Calculated properties

bare (111) facet of bixbyite-structured Y2O3, ligand transfer O* + CCl4 → O-CCl3* + Cl*, which hands Cl to a top Y atom (originally bonded to 5 O), surface area of 1.94 nm² per cell by HSE06-D3(BJ)//r²SCAN+rVV10 (remark: not checked against measurements) => adsorption energy before reaction (negative if bound) -1.03 eV